Crystal, Symmetry, Functional, Refractive index at long wavelengths, Electronic permittivity, Refractive index at 589 nm, Birefringence at long wavelengths, Birefringence at 589 nm, Onset of direct absorption at 1 per μm [eV]
SrGdAgS3, C2/m, r2SCAN shifted to the HSE06 gap, 2.43, 5.92, 2.61, 0.025, 0.056, 2.46